Computed values

Q: What does DFT (PBEsol) give for ZnInGaTe3S [P1]?
A: The formation energy is -0.40 eV/atom.

Task: estimate the DFT (PBEsol) result for Cs2ZnSnTe4 [I-42m].
Answer: calculated band gap 0.71 eV

Q: What does DFT (PBEsol) give for CuAl6Ge2 [P-62m]?
A: The formation energy is -0.01 eV/atom.

Task: estimate the DFT (PBEsol) result for In3Ga2P2As3 [R3m].
Answer: elastic constant C44 29.14 GPa, Poisson's ratio (Hill average) 0.282, Vickers hardness (empirical estimate) 4.897 GPa, longitudinal speed of sound in a polycrystal 4.554 km/s, transverse speed of sound in a polycrystal 2.510 km/s and elastic Debye temperature 285.3 K